First-principles data

Calculations on Bi₃F₄S₄Sb in Pm, monoclinic with PET-MAD-S 1.6+D3(BJ) (machine-learned potential) yield a formation energy per atom of -1.4 eV atom⁻¹.
With rVV10, we obtain for BaBi2O4 in R-3m a formation energy per atom of -1.6 eV atom⁻¹.
Calculations on ordered Mg₀.₄Zn₀.₆S₀.₈Te₀.₂ in R3m, rhombohedral with LDA (remark: doubtful: it includes the strain energy of another functional's geometry) yield a formation energy per atom of -0.9 eV atom⁻¹.
With r²SCAN, we obtain for AlAsC₂Hf₄ in P6̄m2, hexagonal a formation energy per atom of -0.9 eV atom⁻¹.
With r2SCAN+rVV10, we obtain for ordered SnS₀.₂Te₀.₈ in R3̄m, rhombohedral (remark: doubtful: it includes the strain energy of another functional's geometry) a formation energy per atom of -0.3 eV atom⁻¹.
With PBEsol, we obtain for SrPt3Ga2 in P6/mmm a formation energy per atom of -0.9 eV atom⁻¹.
Calculations on In₂Mg₆N in Fm3̄m, cubic with PBEsol yield a formation energy per atom of -0.3 eV atom⁻¹.
With LDA, we obtain for AuInSc₂ in P4/mmm, tetragonal (remark: doubtful: it includes the strain energy of another functional's geometry) a formation energy per atom of -0.7 eV atom⁻¹.
Calculations on GeS₆Sn₂ in R3̄, rhombohedral with r2SCAN+D3(BJ) yield a formation energy per atom of -0.5 eV atom⁻¹.
Calculations on hexagonal Pt₂Si with r²SCAN yield a formation energy per atom of -0.6 eV atom⁻¹. Measurements on Pt2Si (I4/mmm) find a formation enthalpy of -213.4 kJ/mol.
With SevenNet-0 (machine-learned potential), we obtain for Ga₂Mg in R3̄m, rhombohedral a formation energy per atom of 0.0 eV atom⁻¹. Experimentally, Ga2Mg (phase not stated) has a formation enthalpy of -27.72 kJ/mol (derived from measured fusion and liquid mixing enthalpies, fusion and mixing calorimetry).
Calculations on KScTe₂ in R3m, rhombohedral with HSE06 yield a formation energy per atom of -1.4 eV atom⁻¹.
With r²SCAN, we obtain for Cd₃STe₂ in P3m1, trigonal a formation energy per atom of -0.6 eV atom⁻¹.
Calculations on La3As2Te in Immm with SevenNet-0 (machine-learned potential) yield a formation energy per atom of -1.6 eV atom⁻¹.
Calculations on ordered HgSe₀.₅Te₀.₅ in I4̄2d, tetragonal with WC (remark: doubtful: it includes the strain energy of another functional's geometry) yield a formation energy per atom of -0.2 eV atom⁻¹.
Calculations on AgIn₅ in P4/mmm, tetragonal with r²SCAN yield a formation energy per atom of 0.0 eV atom⁻¹.